Computed values

compound; symmetry; system; method; remark; result
BaPtGaSn₂; I4mm; K on the Ba site (K_Ba), 1 in 5; PBEsol; -; average DOS within approximately ±0.4 eV of the Fermi level 0.398 states/eV per atom
In4GaPSb4; Cm; neutral In-on-Sb antisite (site 1 of 4), 30-atom cell; r2SCAN; -; "mean outward displacement of first-shell atoms from the defect site -0.031 Å; maximum change in position of a host atom 0.104 Å"
BaTa₂O₆(110) surface; C2/m; 14.3 Å film; MACE-MPA-0 (machine-learned potential); -; surface energy σ 0.54 J m-2
MgHf₄N₅(110) surface; I4/m; 10.0 Å film; r²SCAN+D3(BJ)-ATM; -; WF 2.74 eV
In₂GaTe₂Se; C2; Cl on the Se site (Cl_Se), 1 in 5; PBEsol; -; ΔE_sub -0.28 eV
SrSiO₃; Pm-3m; La on the Sr site (La_Sr), 1 in 8; HSE06; -; "calculated largest gap near EF 4.212 eV; calculated HOMO-LUMO energy gap ΔEHL 0.000 eV"
In2GaPSb2; P3m1; neutral Ga-on-P antisite, 24-atom cell; PBEsol; doubtful: the moment doesn't fit the electron count, so bands are partly filled on this k-mesh; "total magnetic moment per cell 0.615 μ_B; highest spin moment of any atom 0.058 μ_B"
Cd₅STe₄; I-4m2; I on the S site (I_S), 1 in 5; optB88-vdW; -; "calculated largest gap near EF 0.444 eV; calculated HOMO-LUMO energy gap ΔEHL 0.000 eV"